Calculated properties

Cmce KO(110) on F-43m GaAs(110)
functional: r2SCAN+rVV10 with HSE06 band edges
valence band offset Ev(film) − Ev(substrate): -0.430 eV
conduction band offset Ec(film) − Ec(substrate): 2.50 eV

F-43m CdSe(110) on Pm-3m BaSnO3(110), fit 2
functional: r2SCAN+rVV10 with HSE06 band edges
valence band offset Ev(film) − Ev(substrate): 1.80 eV
conduction band offset Ec(film) − Ec(substrate): 0.609 eV

rhombohedral KNdS2(0001)/rhombohedral Sb2Te2Se(0001) junction
functional: r2SCAN+rVV10
work of separation: 0.230 J/m²
shortest interatomic distance across the interface: 3.70 Å
interface dipole potential: -1.55 eV

cubic Pt(110)/orthorhombic Bi2SiO5(110) junction
functional: r2SCAN+rVV10
remark: this method failed a lab check: work of separation
work of separation: 1.27 J/m²

tetragonal TiAl(001) contact on monoclinic Ga4GeO8(001), coincidence cell 2
functional: r2SCAN+rVV10 with HSE06 band edges
remark: this method failed a lab check: a barrier's change between two metals on one substrate
electron Schottky barrier: 0.321 eV
hole Schottky barrier: 3.93 eV

orthorhombic GdScO3(001) deposited on cubic BAs(110)
functional: r2SCAN+rVV10 with HSE06 band edges
remark: 4f levels left out
valence band offset Ev(film) − Ev(substrate): -4.53 eV
conduction band offset Ec(film) − Ec(substrate): -0.00421 eV

hexagonal Zr(10-11)/hexagonal Hf2S(10-10) junction
functional: r2SCAN+rVV10
work of separation: 3.06 J/m²
shortest interatomic distance across the interface: 2.61 Å
contact potential difference V_CPD: -0.543 eV

Er2MgSi2(201) surface [P4/mbm, #127]
functional: r2SCAN
specific surface energy: 1.39 J/m²